(10-14)-oriented NbHfC<sub>2</sub> surface (space group R-3m), sites: 1 / RPA, on RPBE's structures / RPA adsorption energy of H 0.04 eV / RPA adsorption energy of N 0.42 eV / E<sub>ads</sub>(H) − E<sub>ads</sub>(N) (RPA) -0.38 eV
(100)-oriented GaPd<sub>2</sub>Ba surface (space group Pmmn) / RPA, on RPBE's structures / RPA adsorption energy of H -0.52 eV / E<sub>ads</sub>^RPA(CO) -0.90 eV / RPA adsorption energy of H relative to that of CO 0.38 eV
(101)-oriented L10 ZnPt surface / RPA, on RPBE's structures / RPA adsorption energy of H -0.42 eV
(10-10)-oriented Al<sub>3</sub>Ni<sub>2</sub>Th surface (space group P6/mmm) / RPA, on RPBE's structures / RPA adsorption energy of H -0.60 eV / E<sub>ads</sub>^RPA(CO) -1.14 eV / RPA adsorption energy of H relative to that of CO 0.54 eV
IrGe (space group Pnma), (011) surface, sites: 1 / RPA, on RPBE's structures / RPA adsorption energy of H -0.45 eV / E<sub>ads</sub>^RPA(OH) -0.31 eV / RPA adsorption energy of H relative to that of OH -0.14 eV
(0001)-oriented Hf<sub>2</sub>ScN<sub>3</sub> surface (space group P-3m1), sites: 1 / RPA, on RPBE's structures / RPA adsorption energy of H -1.34 eV
AlB2-type NbB2 (space group P6/mmm), (10-11) surface, sites: 1 / RPA, on RPBE's structures / RPA adsorption energy of H -0.25 eV
PdCd3 (space group I4/mmm), (112) surface / RPA, on RPBE's structures (remark: relaxed again to a volume 8% larger than its try's) / RPA adsorption energy of H 0.19 eV / E<sub>ads</sub>^RPA(CO) -0.48 eV / RPA adsorption energy of H relative to that of CO 0.68 eV